DFT results

tetragonal nickel indium antimonide (Ni9InSb2) (P4/mmm) was studied in DFT (r2SCAN), where its elastic constant (C11) equals 279 GPa, its elastic constant (C12) equals 136 GPa, its elastic constant (C13) equals 140 GPa, its elastic constant (C33) equals 272 GPa, its elastic constant (C44) equals 99.1 GPa and its elastic constant (C66) equals 93.9 GPa.